Computed values

Compound & System & Method & Surface energy [J/m²] \\
\hline
zincblende HgTe & (110) face, 7.1 Å thick & Stillinger-Weber (force field) & 0.4 \\